Ta$_{2}$WTe$_{4}$S$_{2}$ [Cm, No. 8] was studied in SG4 (remark: doubtful: it includes the strain energy of another functional's geometry), where its mixing energy relative to Ta$_{2}$WTe$_{6}$ and Ta$_{2}$WS$_{6}$ in the C2/m structure equals 8.581 meV atom⁻¹.